Q: What does HISS give for the point defect O(N) in AlN (spin magnetic moments of 0 and 1 μB in charge states +1 and 0, respectively) (remark: one charge is never the lowest (negative U); such values missed their lab check)?
A: The vertical absorption energy for exciting an electron from the defect at charge 0 to the conduction band is 2.45 eV and the vertical emission energy for radiative hole capture at charge state 0 is 4.17 eV.

Q: What does r²SCAN+rVV10//rev-vdW-DF2 give for the reaction Ti(C6H6)2* → Ti(cyclo[CCHCHCHCHCH])(C6H6)* + H* on Si/Ti-terminated Ti5Si3(0001) (remark: the same calculation in rev-vdW-DF2 missed its lab check; run without spin, with rev-vdW-DF2's change with spin added; the program warned about an electronic state)?
A: The reaction barrier measured from the adsorbed reactant is 0.12 eV and the apparent activation energy relative to the gas-phase reactant is -2.57 eV.

Q: What does PBEsol give for H impurity at the Sigma 11 (113) symmetric tilt boundary about [1-10] in fcc Au (1 solute atom per 0.71 nm²) (remark: only its sign in r2SCAN was checked against measurements)?
A: The ΔW_sep per solute atom (Rice-Wang), as-cleaved solute site, negative for embrittlement is -0.46 eV.

Task: estimate the r2SCAN result for Zn on Si's site next to interstitial Co in diamond cubic Si [Fd-3m] (net spin 1 μB at charge 0 and 2 μB at charge -1) (remark: the spin is unsure; such values missed their lab check).
Answer: structural relaxation energy of the q = 0 state from the atomic positions of the q = -1 state 0.04 eV, Huang–Rhys factor S for relaxation in charge state 0 from the geometry of charge state -1 2.3, ħΩ (charge 0, 0/-1 configuration coordinate) 17 meV, structural relaxation energy of the q = -1 state from the atomic positions of the q = 0 state 0.06 eV, Huang–Rhys factor S for relaxation in charge state -1 from the geometry of charge state 0 3.1 and ħΩ (charge -1, 0/-1 configuration coordinate) 21 meV

Task: estimate the r2SCAN result for an O atom (neighbours Zn at 1.91 Å (which has 4 O), Zn at 1.96 Å (4 O), In at 2.03 Å (2 O); 3.4 Å from the defect) at an O vacancy holding one H (charge 0; as H on metal; the missing O was bonded to 1 In and 2 Zn; nearest metals Zn at 1.8 Å, Zn at 1.9 Å, In at 2.5 Å, Zn at 2.8 Å and In at 3.0 Å) in amorphous mixed oxide of indium, gallium and zinc in the atomic proportions 1:1:4 (remark: not checked against measurements; a learned potential made the glass; this form is never the stable one in HSE06).
Answer: isotropic hyperfine interaction constant of the ¹⁷O nucleus -38.9 MHz, smallest-magnitude principal value of the ¹⁷O hyperfine tensor -19.4 MHz, ¹⁷O hyperfine tensor eigenvalue of second-largest magnitude -19.6 MHz and largest-magnitude ¹⁷O A-tensor principal component -77.8 MHz

Task: estimate the PBE0-D3(BJ)//ωB97X-D3(BJ) result for the gas-phase conversion of SiH2Cl2 to SiH2ClOCH2CH3 via protonolysis by CH3CH2OH with release of HCl (remark: the same calculation in ωB97M-V missed its lab check on activation energies; part of the path wasn't followed, so the barrier may be higher).
Answer: ΔH‡ (298 K, singlet path, vs. separated reactants) 24.7 kJ/mol

Task: estimate the r2SCAN result for a Zn atom (bonded to 4 O; 2.44 Å from the defect) at an O vacancy holding two H (charge +2; as one H on metal and a hydroxyl; the missing O was bonded to 4 In; nearest metals In at 2.2 Å, In at 2.2 Å, In at 2.5 Å, Zn at 3.0 Å and In at 3.1 Å) in amorphous mixed oxide of indium, gallium and zinc in the atomic proportions 2:1:3 (remark: such values missed their lab check; a learned potential made the glass; includes a lasting rearrangement of the glass).
Answer: electric quadrupole interaction constant C_Q(⁶⁷Zn) -21.3 MHz and quadrupolar asymmetry 0.80

Q: What does HSE06 on r²SCAN+rVV10 geometries give for polar o-HfO2 with 12.5% of the cations replaced by Sc and 3.12% of the O sites left vacant as compensation (film orientation (111), biaxial strain -2%, one Hf28Sc4O62 SQS, switching path: uniform, via tetragonal) (remark: includes an atom's hop to another site; the tetragonal structure is distorted)?
A: The computed bandgap (at the transition state) is 5.5 eV.

Q: What does ωB97X-D3(BJ) give for the exchange reaction MoOF4(g) + TiCl4(g) → MoOClF3(g) + TiCl3F(g)?
A: The distance between the Mo and F atoms of the reacting bond in the first reactant is 1.84 Å, the Mayer bond index for the Mo-F bond that reacts in the first reactant is 0.90, the Hirshfeld charge q_Mo in reactant 1 is 1.13 e, the R_Ti–Cl (reacting bond in reactant 2) is 2.16 Å, the Ti–Cl Mayer bond order in the second reactant (reacting bond) is 1.20 and the q(Ti) (Hirshfeld, second reactant) is 0.42 e.

Task: estimate the ωB97X-D3(BJ) result for the transition state of the gas-phase ligand exchange Si(OCH3)4 + GeH4 → SiH(OCH3)3 + GeH3OCH3 (singlet path).
Answer: breaking silicon–oxygen bond distance 1.80 Å, Mayer bond order of the breaking Si–O bond 0.68, breaking germanium–hydrogen bond distance 1.89 Å, Mayer bond order of the breaking Ge–H bond 0.34, bond-forming Si···H distance 1.64 Å and Mayer bond order of the forming Si-H bond 0.53

Task: estimate the r²SCAN on HSE06 geometries result for the (Cl(O)–C(O)) defect complex in baddeleyite (ZrO2) (charge -2, spin 1/2, on the O site with 4 Zr at a mean 2.21 Å and the O site with 3 Zr at a mean 2.09 Å, about C1 symmetry, nucleus: Zr with 7 O at 2.06 to 2.28 Å, 3.11 Å from the atom with the most spin) (remark: not checked against measurements; the sign means little, as η is near 1).
Answer: ⁹¹Zr quadrupole coupling constant CQ 7.06 MHz

Task: estimate the r2SCAN result for polar orthorhombic (Pca21) Hf0.5Zr0.5O2 ((011)-oriented film at +2% epitaxial strain, biaxial, one Hf16Zr16O64 special quasirandom structure, uniform switching through the Pbcm phase, oxygen ions passing through the cation planes) (remark: not checked against measurements).
Answer: activation barrier for ferroelectric switching 161.1 meV per formula unit and Psp (half the switching charge along c) 72.7 μC/cm2

Task: estimate the r²SCAN ΔSCF on r²SCAN+rVV10 geometries result for an N atom (in a molecule with no bond to the surface; bonded to 2 C and Mo; one of 2 alike) of intact adsorbed Mo(NtBu)2(NMe2)2 on α-cristobalite SiO2(101) with 2.4 OSiMe3 and 2.4 OH per nm² (coverage 0.61 per nm²) (remark: not checked against measurements; one of several forms of this termination).
Answer: N 1s ΔEB vs. gas-phase Mo(NtBu)2(NMe2)2 N bonded to 2 C and Mo -0.80 eV, initial-state part of the N 1s shift (relative to N bonded to 2 C and Mo in gaseous Mo(NtBu)2(NMe2)2) -0.08 eV and final-state (screening) part of the N 1s shift (relative to N bonded to 2 C and Mo in gaseous Mo(NtBu)2(NMe2)2) -0.72 eV

Q: What does LAK on r²SCAN geometries give for an O atom (bonded to 2 Ga and 1 Zn; 2.88 Å from the defect) at interstitial H (charge +1; as a hydroxyl; nearest metals Zn at 2.3 Å, Ga at 2.4 Å, Zn at 2.5 Å, Ga at 2.7 Å and Ga at 3.2 Å) in non-crystalline Ga-Zn oxide of metal composition Ga:Zn = 2:1 (remark: such values missed their lab check; a learned potential made the glass; includes a lasting rearrangement of the glass)?
A: The ¹⁷O quadrupole coupling C_Q (eQV_zz/h) is 5.89 MHz.

Task: estimate the RPBE//rev-vdW-DF2 result for atomic O adsorbed on Ru(10-15) precovered with 1.8 PhEt per nm² (1.69 nm² cell, PhEt: ethylbenzene) (remark: the same calculation in rev-vdW-DF2 missed its lab check on clean surfaces).
Answer: E_form using H2O gas and H2 gas as references -0.69 eV

Q: What does r²SCAN ΔSCF on r²SCAN+rVV10 geometries give for a surface Ti atom (bonded to 8 Si, and to Si of the adsorbate; level with the adsorbate-free surface's top heavy atom; one of 2 alike) beside reacted SiCl2 (split into Si (on Si and Ti) and 2 × Cl (on Ti)) on bare (001) surface of C54-TiSi2 (at a coverage of 0.64/nm²) (remark: its lab check passed, but had no case like this; the thin slab distorts; the surface is metastable, as it has a lower form; other products may be lower)?
A: The binding energy offset of the titanium 2p3/2 photoemission peak from the substrate's own peak is 0.55 eV, the initial-state contribution to the Ti 2p3/2 core-level shift relative to the substrate peak is 0.88 eV and the final-state component of the Ti 2p3/2 CLS (referenced to the substrate line) is -0.33 eV.

Q: What does rev-vdW-DF2 give for gaseous Mo2Cl10 (from the solid, SG P21/c, 4 formula units in the primitive cell)?
A: The molecular dipole moment is 0.00 D, the lowest harmonic frequency ω_min is 39 cm-1 and the average Mo-Cl bond distance is 2.356 Å.

Q: What does r²SCAN-D4/SMD//B3LYP-D4 with no outer waters give for the aqueous conversion of [PbBr(H2O)4]⁺ (roughly square pyramidal, singlet) to [PbBr(H2O)2]⁺ (trigonal pyramidal, singlet) (stoichiometry completed with H₂O(l)) (remark: not checked against measurements)?
A: The standard Gibbs energy change (ΔG°, 25 °C) is -1.9 kJ/mol.

Task: estimate the harmonic transition-state theory on RPBE//rev-vdW-DF2 result for the step NH2* + O* -> NH* + OH* over Sc/Si-terminated ScSi(010), axes c < a < b.
Answer: log10 of the forward rate constant in s⁻¹ at 200 °C, per site at unit coverages 1.0, log10 of the forward rate constant in s⁻¹ at 300 °C, per site at unit coverages 3.1, log10 of the forward rate constant in s⁻¹ at 400 °C, per site at unit coverages 4.5 and log10 of the reverse rate coefficient in s⁻¹ per surface site at 300 °C, for unit coverages of the reacting species 10.1

Task: estimate the ωB97X-D3(BJ) result for the homogeneous gas reaction WOF4 + HF → W(OH)F5 (addition route).
Answer: Hirshfeld charge q_W in reactant 1 1.01 e, R_H–F (reacting bond in reactant 2) 0.93 Å and H–F Mayer bond order in the second reactant (reacting bond) 0.97

Task: estimate the r2SCAN result for Ni interstitial in a-GeSe (charge 0 e, most stable site in each amorphous cell, cell-averaged) (remark: not checked against measurements; a learned potential made the glass).
Answer: solution energy with respect to elemental bulk Ni -0.36 eV and insertion energy relative to an isolated Ni atom -4.95 eV

Task: estimate the r²SCAN+rVV10 result for the band of the N-H stretch of weakly hydrogen-bonded NH bonded to two Si (2 modes per cell) at the reacting site before the step N-H* + SiHCl3 → N-SiHCl2* + HCl on β-Si3N4(0001) with 6.0 NH2 and 6.0 NH per nm² (1.5 nm² cell).
Answer: bond length averaged over the stretching bonds 1.021 Å, Cartesian interatomic force constant along the bond 38.1 eV/Å² and hydrogen-bonded H···N separation 2.24 Å

Task: estimate the HSE06 + one-dimensional multiphonon theory result for the (Si(Ga)–N(O)) defect complex in monoclinic InGaZnO4 [P2/m] (no cation disorder, O site with first shell of 2 Ga + 2 Zn at mean distance 2.03 Å, net spin moment 1 μB in charge state +1 and 0 μB in charge state 0) (remark: near or past the s-wave limit, so it only shows fast capture; such values missed their lab check badly, and real capture can be far faster).
Answer: direct MPE hole capture cross section at 450 K (initial charge 0) 7.5e-15 cm²

Task: estimate the PBEsol on r²SCAN+rVV10 geometries result for a polar tetragonal (P4mm) PbZr0.5Ti0.5O3(001) slab between the (001) faces of two short-circuited vanadium electrodes (16 cation planes thick, ending in (Zr,Ti)O2 below and PbO above, ordered alloy, bcc V strained to fit the film, single domain, polarized toward the top interface) (remark: not checked against measurements; the electrode is strained by up to 5.3%; a band edge is near the Fermi level in r2SCAN+rVV10, so carriers may spill into the film).
Answer: electric field across the film thickness (negative when opposing the polarisation) 1.4 MV/cm